crystal	space group	system	theory	remark	result
c-boron nitride	-	Auᵢ, at the lowest point of the migration energy curve	PBEsol	not checked against measurements	trace of the relaxation volume tensor for q = -1, E_F at the VBM 26.2 Å³; Ω_rel for q = -1 with E_F at the conduction-band minimum 25.8 Å³
aminated (001)-oriented monoclinic HfO₂ with surface densities of 3.8 nm⁻² for bridging NH₂ and 3.8 nm⁻² for bridging OH	-	C atom (in CHO2; bonded to H and 2 O) of reacted HCOOH (split into CHO2 (on Hf) and H (on N)), adsorbate coverage of 0.95 per nm²	r2SCAN on r2SCAN+rVV10 geometries	the surface is metastable, as it has a lower form; other products may be lower; less sure, as electrons probably drifted into a level that the hole pulls down	Bader atomic charge q(C) in the core-hole final state, hole charge counted 0.51 e; change in adsorbate Bader electron population from the ground state to the core-hole state (overestimates electron transfer) 0.37
breakdown of HCOOH* into HCO* and OH* on an Rh(211) surface carrying a preadsorbed Cl layer of 5.6 atoms per nm²	-	simulation cell of 1.07 nm² in the surface plane	optB88-vdW//rev-vdW-DF2	the same calculation in rev-vdW-DF2 missed its lab check on clean surfaces' barriers; the barrier may be too high, as the path starts above the reactants' lowest state; the layer rearranges into a higher form than its reference, and a lower one may exist	reaction barrier measured from the adsorbed reactant 1.05 eV; reverse activation barrier from the separately adsorbed products 0.72 eV; transition-state energy relative to the gas-phase reactant 0.39 eV; change in apparent activation energy relative to the clean surface, both measured from the gas phase 0.79 eV
aluminum nitride	-	Ag_Al, defect charge +1, spin moment 3 μ_B, concentration 1·10²⁰ cm⁻³, neglecting scattering by free electrons and holes	r2SCAN + T-matrix and Boltzmann transport	this method missed its lab check on dopants that give free carriers; the defect's scattering is probably a little low; leaves out scattering by the defect's spin or reorientation	in-plane (⊥ c) lattice thermal conductivity at 300 K 120 W/mK; κ_L ∥ c at 300 K 124 W/mK
α-cristobalite SiO₂(101) slab with 4.9 single Si–OH groups per square nanometer of surface	-	reaction O-H* + In(acac)3 → O-In(acac)2* + Hacac (first ligand exchange), periodic cell with a 1.63 nm² cross section	transition-state theory on rev-vdW-DF2//r2SCAN+rVV10	r2SCAN+rVV10 missed its lab check on barriers; a higher saddle may lie on the way; the products lie above the transition state	lg(k/s⁻¹) for passage over the barrier from the adsorbed state at 100 °C 9.0; lg(k/s⁻¹) for passage over the barrier from the adsorbed state at 200 °C 9.8; lg(k/s⁻¹) for passage over the barrier from the adsorbed state at 300 °C 10.3; lg(k/s⁻¹) for passage over the barrier from the adsorbed state at 400 °C 10.7
aqueous cleavage of the Sc-O bond of Sc(OH)₂(H₂O)-OSi(OH)₃ (a cluster model of a silicate of Sc) by water	-	hydrolysis in pure water, 3 additional explicit water molecules	ωB97M-V/SMD//B3LYP-D4	this method missed its lab check; includes the metal's uptake of water; the metal may hold too few waters; forms with a further bridge, which can be much lower, were left out	electronic energy of the entrance-channel complex relative to the separated-reactant asymptote -113.2 kJ/mol; electronic barrier to Sc–O bond scission measured from the separated reactants -65.9 kJ/mol; electronic energy of the exit-channel complex relative to the separated-reactant asymptote -92.9 kJ/mol
amorphous GaZnO_x (Ga/Zn = 1/5)	-	Zn atom (neighbours O at 1.96, 1.96 and 2.05 Å; H at 1.68 Å; nearest metal Zn at 2.61 Å; 1.68 Å from the defect) at an O vacancy holding one H (charge -1; as H on metal; the missing O was bonded to 4 Zn; nearest metals Zn at 1.6 Å, Zn at 1.7 Å, Zn at 1.7 Å, Zn at 2.2 Å and Zn at 3.5 Å)	r2SCAN	such values missed their lab check; a learned potential made the glass; metals trap two of the electrons, and in HSE06 such forms are almost never as stable as charge +1	⁶⁷Zn quadrupole coupling constant (C_Q) -21.2 MHz; quadrupolar asymmetry 0.78
bare, unpassivated (100) MgO	-	Si atom (bonded to 2 N and 2 C) of intact adsorbed SiMe2(NMe2)2, adsorbate coverage of 0.71 per nm²	r2SCAN+rVV10	-	length of the Si–N bond 1.78 Å; minimum Si–C bond length 1.86 Å; longest Si-C bond distance 1.88 Å; height h above the top non-H atom of the adsorbate-free slab 3.3 Å
adsorbate-free hexagonal La₂O₃(0001)	-	Si atom (in ClH2Si; bonded to 2 H and Cl, and to O of the surface) of reacted SiH2Cl2 (split into ClH2Si (on La and O) and Cl (on La)), adsorbate coverage of 0.83 per nm²	PBEsol ΔSCF on r2SCAN+rVV10 geometries	not checked against measurements; other products may be lower; a little less sure, as it converged slowly	chemical shift of the silicon 2p3/2 binding energy relative to Si with 2 H and 2 Cl neighbours in SiH₂Cl₂ vapour -2.42 eV
4H-SiC(0001) with an overlayer of Al₂O₃	-	O atom (bonded to 3 Al at 1.81 to 1.96 Å; 4.8 Å from the defect's centre; 4.0 Å into the amorphous Al2O3 from the interface at the C face (000-1) of 4H-SiC) at an O vacancy (charge 0; 1.8 Å into the amorphous Al2O3 from the interface at the C face (000-1) of 4H-SiC) in a stack	r2SCAN ΔSCF on HSE06 geometries	atoms' shifts narrowly missed their lab check; one small model of the interface	defect-induced shift in the O 1s binding energy of the same atom 0.10 eV
reaction Ru(dmpd)2* + O* → Ru(CH3C(CH)CHC(CH2)CH3)(dmpd)* + OH* on Ru(0001) precovered with 5.0 O per nm²	-	1.59 nm² cell, dmpd: 2,4-dimethylpentadienyl	RPBE//rev-vdW-DF2	the clean surface's cell may differ in width	change in apparent activation energy relative to the clean surface, both measured from the gas phase 0.63 eV
structurally amorphous Ta₄₅Ti₃₀N₂₅	-	melt-and-quench method	r2SCAN on PBEsol geometries	a learned potential made the glass	rough Ta-derived fraction of the atom-projected DOS at the Fermi level 55 %; rough Ti-derived fraction of the atom-projected DOS at the Fermi level 42 %; rough N-derived fraction of the atom-projected DOS at the Fermi level 3 %
CHCHCHCHC* → CHCHCHC* + CH* on Pt(111)	-	-	rev-vdW-DF2	this method missed its lab check	reaction barrier measured from the adsorbed reactant 1.28 eV
3C-silicon carbide	No. 216	Fe_Si, 3C polytype, charge 0, spin 2, about C3v symmetry, nucleus: C with 3 Si at 1.88 to 1.90 Å and 1 Fe at 1.99 Å, 1.99 Å from the atom with the most spin	HSE06	may be spin-contaminated	A(¹³C) principal value (smallest in magnitude) -4.20 MHz; intermediate-magnitude principal value of the ¹³C hyperfine tensor -4.20 MHz; ¹³C hyperfine principal value A_zz (largest in magnitude) -19.7 MHz; core polarisation term of the ¹³C isotropic HFCC 6.25 MHz
reaction NiCp2(g) → Ni(s) + 5/3 C6H6(g)	-	-	optB88-vdW//rev-vdW-DF2	this method missed its lab check, putting depositions too far uphill	reaction energy (electronic) -2.40 eV; free energy of reaction, ΔG_r, at 200 °C and a partial pressure of 1 bar for each gas -2.67 eV; free energy of reaction, ΔG_r, at 300 °C and a partial pressure of 1 bar for each gas -2.73 eV; free energy of reaction, ΔG_r, at 400 °C and a partial pressure of 1 bar for each gas -2.78 eV
bare CoSi2(111), ending in a Si-Co-Si trilayer	-	C atom (bonded to 2 H, N and C) of intact adsorbed HNEtMe, coverage 0.91 per nm²	PBEsol ΔSCF on r2SCAN+rVV10 geometries	its lab check passed, but had no case like this	C 1s BE (vs. E_F, one-point calibration to experiment) 286.05 eV
amorphous Al2O3 between Mo(110) electrodes with 6.2 more O per nm²	-	Mo atom (bonded to 3 O at 2.18 to 2.40 Å and 7 Mo at 2.63 to 3.29 Å; 3.1 Å from the defect's centre; in the electrode's outer plane) at La on Mo's site (0.6 Å outside the electrode's outer plane) in a stack	LAK ΔSCF on r2SCAN geometries	atoms' shifts narrowly missed their lab check; one small model of the interface; the stack has a lower, rebuilt form	defect-induced shift in the Mo 3d binding energy of the same atom -0.18 eV
germanium	-	Cr_Ge, at the measured lattice, charge -1, spin 3/2, about C3v symmetry, nucleus: Cr with 4 Ge at 2.45 to 2.46 Å, part of the defect and with the most spin	PBEsol on HSE06 geometries	may be spin-contaminated; sensitive to the k-mesh	Voronoi spin population of the atom 3.212 electrons
wurtzite GaN with Zn on 25% of the cation sites and Ge on 25% of the cation sites	-	stress-free, one quasi-random Ga24Zn12Ge12N48 cell	PBEsol	the same calculation in r2SCAN+rVV10 missed its lab check	high-frequency relative permittivity ε_∞ perpendicular to c 6.49; ε∞ (E ∥ c) 6.73
Si₄O₅N₂ in non-crystalline form	-	one NH3 molecule, at one cell's bottleneck, in a ring of 8 Si, 3 N and 5 O atoms, centred 2.03 Å from the nearest atom of the undisturbed glass, closest contact H to O 1.94 Å	PBE0-D3(BJ) on r2SCAN+rVV10 geometries	not checked against measurements; a learned potential made the glass; a lower path may be missing	permeation activation energy E_P (maximum along the most favorable pathway through the glass, measured from the free gas) 1.47 eV; activation energy for diffusion, from the most stable site to the top of the easiest path through the glass 2.31 eV
amorphous InGaZnO_x (In/Ga/Zn molar ratio 4/1/1)	-	O atom (bonded to 2 In and 2 Ga; 2.88 Å from the defect) at interstitial H (charge +1; as a hydroxyl; nearest metals In at 2.5 Å, In at 2.6 Å, In at 2.6 Å, In at 2.7 Å and Ga at 2.8 Å)	HSE06 on r2SCAN geometries	such values missed their lab check; a learned potential made the glass	¹⁷O quadrupolar coupling constant C_Q 1.15 MHz
an SnS-type monolayer of SnSiSSe (Si and Se above, Sn and S below)	-	uniform polarization reversal at fixed lattice, at the transition state	r2SCAN+rVV10	not checked against measurements	d_Sn–Se for Sn with CN = 5 2.65 Å; d_min(Sn–S) for Sn with CN = 5 2.67 Å; d_max(Sn–S) for 5-coordinated Sn 3.36 Å; d_Si–S for Si with CN = 5 2.24 Å; d_min(Si–Se) for Si with CN = 5 2.68 Å; d_max(Si–Se) for 5-coordinated Si 3.33 Å
amorphous InGaZnO_x (In/Ga/Zn molar ratio 3/2/1)	-	O atom (bonded to 2 In, 1 Ga and 1 Zn; 3.13 Å from the defect) at an O vacancy holding one H (charge +1; as H on metal; the missing O was bonded to 1 In, 2 Ga and 1 Zn; nearest metals Ga at 1.8 Å, In at 2.0 Å, Ga at 2.6 Å, Zn at 3.1 Å and Ga at 3.2 Å)	r2SCAN	not checked against measurements; a learned potential made the glass; without the cell's charged background, about 0.2 eV higher per unit of positive charge; with the core hole its sign may differ	initial-state chemical shift of the O 1s binding energy from its mean in the defect-free film 0.28 eV; O 1s binding energy shift in the initial-state approximation, relative to the same atom without the defect -0.13 eV
the aqueous cleavage of the Si-Si bond of SiF2-Si on an edge of a ten-atom cage cut from silicon and capped with H, as on a (100) face (a cluster model of silicon) by HF2⁻ with NH4⁺	-	3 further explicit waters, etchant at 1 mol/L, its parts already together, associative path	ωB97M-V/C-PCM//B3LYP-D4	this method missed its lab check	relative Gibbs energy of the pre-reactive complex (25 °C, separated reactants as zero) 32.6 kJ/mol; ΔG‡(TS1) vs. separated reactants (Si–F formation, 25 °C) 35.4 kJ/mol; ΔG of the first intermediate (adduct) vs. separated reactants at 25 °C 11.6 kJ/mol; ΔG(separated reactants → Int2) at 25 °C, with the bond cleaved and a new substituent on the central atom 43.1 kJ/mol; G_rel of TS3 (Si–O formation + H transfer, 25 °C, zero at isolated reactants) 54.1 kJ/mol; ΔG(separated reactants → product complex) at 25 °C -111.6 kJ/mol